Relaxed structures from a DFT study of GaSb (F-43m); in shear on (110) along [1-10]

They can include metastable forms, forms that only their symmetry keeps from distorting, and reference structures, such as a clean host or a free molecule. Many lattices were held, and may come from another functional.

The crystal (GaSb), relaxed in r2SCAN with its shear strain held at 1.4% and its other strains free:
{"group": "F222", "cell": {"a": 6.092, "b": 6.135, "c": 6.178}, "sites": [["Ga", "4a", 0, 0, 0], ["Sb", "4c", 0.25, 0.25, 0.25]]}

The crystal (GaSb), relaxed in r2SCAN with its shear strain held at 3.5% and its other strains free:
{"group": "C2", "cell": {"a": 6.025, "b": 6.143, "c": 4.335, "beta": 133.97}, "sites": [["Ga", "2a", 0, 0, 0], ["Sb", "2b", 0, 0.75, 0.5]]}

The crystal (GaSb), relaxed in r2SCAN with its shear strain held at 7% and its other strains free:
{"group": "C2", "cell": {"a": 5.91, "b": 6.161, "c": 4.328, "beta": 132.92}, "sites": [["Ga", "2a", 0, 0.0002, 0], ["Sb", "2b", 0, 0.7498, 0.5]]}

The crystal (GaSb), relaxed in r2SCAN with its shear strain held at 10.5% and its other strains free:
{"group": "C2", "cell": {"a": 5.787, "b": 6.195, "c": 4.312, "beta": 131.79}, "sites": [["Ga", "2a", 0, 0.0005, 0], ["Sb", "2b", 0, 0.7495, 0.5]]}

The crystal (GaSb), relaxed in r2SCAN with its shear strain held at 14% and its other strains free:
{"group": "C2", "cell": {"a": 5.664, "b": 6.236, "c": 4.297, "beta": 130.65}, "sites": [["Ga", "2a", 0, 0.0007, 0], ["Sb", "2b", 0, 0.7493, 0.5]]}

The crystal (GaSb), relaxed in r2SCAN with its shear strain held at 17.5% and its other strains free:
{"group": "C2", "cell": {"a": 5.535, "b": 6.289, "c": 4.275, "beta": 129.44}, "sites": [["Ga", "2a", 0, 0.001, 0], ["Sb", "2b", 0, 0.749, 0.5]]}

The crystal (GaSb), relaxed in r2SCAN with its shear strain held at 21% and its other strains free:
{"group": "C2", "cell": {"a": 5.401, "b": 6.35, "c": 4.252, "beta": 128.21}, "sites": [["Ga", "2b", 0, 0.0013, 0.5], ["Sb", "2a", 0, 0.7487, 0]]}

The crystal (GaSb), relaxed in r2SCAN with its shear strain held at 24.5% and its other strains free:
{"group": "C2", "cell": {"a": 5.261, "b": 6.418, "c": 4.225, "beta": 126.94}, "sites": [["Ga", "2a", 0, 0.0017, 0], ["Sb", "2b", 0, 0.7483, 0.5]]}

The crystal (GaSb), relaxed in r2SCAN with its shear strain held at 31.5% and its other strains free:
{"group": "C2", "cell": {"a": 4.97, "b": 6.567, "c": 4.171, "beta": 124.35}, "sites": [["Ga", "2a", 0, 0.0025, 0], ["Sb", "2b", 0, 0.7475, 0.5]]}

The crystal (GaSb), relaxed in r2SCAN with its shear strain held at 35% and its other strains free:
{"group": "C2", "cell": {"a": 4.823, "b": 6.643, "c": 4.146, "beta": 123.01}, "sites": [["Ga", "2a", 0, 0.0029, 0], ["Sb", "2b", 0, 0.7471, 0.5]]}

The crystal (GaSb), relaxed in r2SCAN with its shear strain held at 38.5% and its other strains free:
{"group": "C2", "cell": {"a": 4.675, "b": 6.721, "c": 4.12, "beta": 121.6}, "sites": [["Ga", "2a", 0, 0.0033, 0], ["Sb", "2b", 0, 0.7467, 0.5]]}

The crystal (GaSb), relaxed in r2SCAN with its shear strain held at 28% and its other strains free:
{"group": "C2", "cell": {"a": 5.118, "b": 6.489, "c": 4.198, "beta": 125.65}, "sites": [["Ga", "2a", 0, 0.0021, 0], ["Sb", "2b", 0, 0.7479, 0.5]]}

The crystal (GaSb), relaxed in PBEsol with its shear strain held at 1.4% and its other strains free:
{"group": "F222", "cell": {"a": 6.07, "b": 6.112, "c": 6.155}, "sites": [["Ga", "4a", 0, 0, 0], ["Sb", "4c", 0.25, 0.25, 0.25]]}

The crystal (GaSb), relaxed in PBEsol with its shear strain held at 3.5% and its other strains free:
{"group": "C2", "cell": {"a": 6.003, "b": 6.119, "c": 4.32, "beta": 133.98}, "sites": [["Ga", "2a", 0, 0, 0], ["Sb", "2b", 0, 0.75, 0.5]]}

The crystal (GaSb), relaxed in PBEsol with its shear strain held at 7% and its other strains free:
{"group": "C2", "cell": {"a": 5.886, "b": 6.14, "c": 4.309, "beta": 132.9}, "sites": [["Ga", "2a", 0, 0.0002, 0], ["Sb", "2b", 0, 0.7498, 0.5]]}

The crystal (GaSb), relaxed in PBEsol with its shear strain held at 10.5% and its other strains free:
{"group": "C2", "cell": {"a": 5.766, "b": 6.173, "c": 4.297, "beta": 131.8}, "sites": [["Ga", "2a", 0, 0.0004, 0], ["Sb", "2b", 0, 0.7496, 0.5]]}

The crystal (GaSb), relaxed in PBEsol with its shear strain held at 14% and its other strains free:
{"group": "C2", "cell": {"a": 5.64, "b": 6.218, "c": 4.278, "beta": 130.64}, "sites": [["Ga", "2a", 0, 0.0007, 0], ["Sb", "2b", 0, 0.7493, 0.5]]}

The crystal (GaSb), relaxed in PBEsol with its shear strain held at 17.5% and its other strains free:
{"group": "C2", "cell": {"a": 5.508, "b": 6.272, "c": 4.256, "beta": 129.45}, "sites": [["Ga", "2a", 0, 0.0011, 0], ["Sb", "2b", 0, 0.7489, 0.5]]}

The crystal (GaSb), relaxed in PBEsol with its shear strain held at 21% and its other strains free:
{"group": "C2", "cell": {"a": 5.367, "b": 6.338, "c": 4.229, "beta": 128.23}, "sites": [["Ga", "2a", 0, 0.0014, 0], ["Sb", "2b", 0, 0.7486, 0.5]]}

The crystal (GaSb), relaxed in PBEsol with its shear strain held at 28% and its other strains free:
{"group": "C2", "cell": {"a": 5.073, "b": 6.487, "c": 4.173, "beta": 125.74}, "sites": [["Ga", "2a", 0, 0.0021, 0], ["Sb", "2b", 0, 0.7479, 0.5]]}

The crystal (GaSb), relaxed in PBEsol with its shear strain held at 31.5% and its other strains free:
{"group": "C2", "cell": {"a": 4.919, "b": 6.568, "c": 4.146, "beta": 124.47}, "sites": [["Ga", "2a", 0, 0.0024, 0], ["Sb", "2b", 0, 0.7476, 0.5]]}

The crystal (GaSb), relaxed in PBEsol with its shear strain held at 24.5% and its other strains free:
{"group": "C2", "cell": {"a": 5.222, "b": 6.409, "c": 4.201, "beta": 126.99}, "sites": [["Ga", "2a", 0, 0.0018, 0], ["Sb", "2b", 0, 0.7482, 0.5]]}

The crystal (GaSb), relaxed in RPBE with its shear strain held at 1.4% and its other strains free:
{"group": "F222", "cell": {"a": 6.241, "b": 6.284, "c": 6.329}, "sites": [["Ga", "4a", 0, 0, 0], ["Sb", "4c", 0.25, 0.25, 0.25]]}

The crystal (GaSb), relaxed in RPBE with its shear strain held at 3.5% and its other strains free:
{"group": "C2", "cell": {"a": 6.172, "b": 6.291, "c": 4.44, "beta": 133.97}, "sites": [["Ga", "2a", 0, 0, 0], ["Sb", "2b", 0, 0.75, 0.5]]}

The crystal (GaSb), relaxed in RPBE with its shear strain held at 7% and its other strains free:
{"group": "C2", "cell": {"a": 6.055, "b": 6.309, "c": 4.433, "beta": 132.91}, "sites": [["Ga", "2a", 0, 0.0002, 0], ["Sb", "2b", 0, 0.7498, 0.5]]}

The crystal (GaSb), relaxed in RPBE with its shear strain held at 10.5% and its other strains free:
{"group": "C2", "cell": {"a": 5.933, "b": 6.341, "c": 4.418, "beta": 131.77}, "sites": [["Ga", "2a", 0, 0.0005, 0], ["Sb", "2b", 0, 0.7495, 0.5]]}

The crystal (GaSb), relaxed in RPBE with its shear strain held at 14% and its other strains free:
{"group": "C2", "cell": {"a": 5.808, "b": 6.381, "c": 4.404, "beta": 130.64}, "sites": [["Ga", "2a", 0, 0.0006, 0], ["Sb", "2b", 0, 0.7494, 0.5]]}

The crystal (GaSb), relaxed in RPBE with its shear strain held at 17.5% and its other strains free:
{"group": "C2", "cell": {"a": 5.679, "b": 6.433, "c": 4.381, "beta": 129.39}, "sites": [["Ga", "2a", 0, 0.0011, 0], ["Sb", "2b", 0, 0.7489, 0.5]]}

The crystal (GaSb), relaxed in RPBE with its shear strain held at 21% and its other strains free:
{"group": "C2", "cell": {"a": 5.546, "b": 6.49, "c": 4.359, "beta": 128.15}, "sites": [["Ga", "2b", 0, 0.0014, 0.5], ["Sb", "2a", 0, 0.7486, 0]]}

The crystal (GaSb), relaxed in RPBE with its shear strain held at 24.5% and its other strains free:
{"group": "C2", "cell": {"a": 5.406, "b": 6.558, "c": 4.333, "beta": 126.88}, "sites": [["Ga", "2a", 0, 0.0018, 0], ["Sb", "2b", 0, 0.7482, 0.5]]}

The crystal (GaSb), relaxed in RPBE with its shear strain held at 31.5% and its other strains free:
{"group": "C2", "cell": {"a": 5.109, "b": 6.706, "c": 4.274, "beta": 124.24}, "sites": [["Ga", "2a", 0, 0.0026, 0], ["Sb", "2b", 0, 0.7474, 0.5]]}

The crystal (GaSb), relaxed in RPBE with its shear strain held at 35% and its other strains free:
{"group": "C2", "cell": {"a": 4.955, "b": 6.785, "c": 4.246, "beta": 122.89}, "sites": [["Ga", "2a", 0, 0.0031, 0], ["Sb", "2b", 0, 0.7469, 0.5]]}

The crystal (GaSb), relaxed in RPBE with its shear strain held at 28% and its other strains free:
{"group": "C2", "cell": {"a": 5.26, "b": 6.629, "c": 4.305, "beta": 125.58}, "sites": [["Ga", "2a", 0, 0.0022, 0], ["Sb", "2b", 0, 0.7478, 0.5]]}
